Simulation summary

Crystal; Case; Theory; Saddle-point distance R(H···O) of the bond formed in the reaction [Å]; Saddle-point distance R(Si···O) of the bond formed in the reaction [Å]; TS bond length of the scissile O-H bond [Å]; TS bond length of the scissile Si-O bond [Å]
α-cristobalite SiO2(101) with 4.9 single silanols per nm²; reaction OH* + AcOH → OAc* + H2O (surface group's replacement), 1.63 nm² cell; r2SCAN+rVV10; 0.96; 1.72; 2.33; 2.28